Calculated properties

## α-cristobalite SiO$_{2}$(101) with a single-silanol density of 4.9 nm⁻², band of the twist of CH2 bonded to C and Zn (mixed with the rock of CH3 bonded to C; one mode per cell) at the reacting site after the step Hf-O-H* + ZnEt2 → Hf-O-ZnEt* + C2H6 (earlier: HfCl4 binds at O-H and loses Cl as HCl, then H2O replaces the grafted group's Cl with OH, releasing HCl (three times)), computational cell 1.6 nm² in area
DFT (PBEsol) results
remark: such values missed their lab check in r2SCAN+rVV10; another conformer than in r2SCAN+rVV10; the product may have lower forms
wave number (harmonic): 1201 cm^-1